## bare (10-10) face of Ru, recoil ejection of Ru from the surface, one run with a 11.24 eV kick on the outermost Ru, bonded to the surface by 8 Ru-Ru bonds, 25° from the outward normal at a random open azimuth, 0.92 nm² surface cell at 0 K
r2SCAN molecular dynamics results
magnetic moment within the Ru's atomic spheres (at 128.13 fs): 3.13 μB
magnetic moment within the Ru's atomic spheres (at 162.59 fs): 3.18 μB
magnetic moment within the Ru's atomic spheres (at 201.72 fs): 3.24 μB